First-principles data

r2SCAN with HSE06 band edges predicts that N on O's site in monoclinic GaAlO3 (C2/m) (site 4i at 0.5 0 0.24) has a donor level (+1/0) above E_v of 1.27 eV, a donor level (+1/0) below E_c of 3.87 eV, an acceptor level (0/-1) above E_v of 3.14 eV and an acceptor level (0/-1) below E_c of 1.99 eV.
r2SCAN meta-GGA gives vacancy-mediated sulfur diffusion on the phosphorus sublattice in indium phosphide (2+ charge state) (remark: The guest and the vacancy have formal charges of one sign, so they may repel, and be kept together only by the definition) a migration barrier for 3D percolation of 2.31 eV.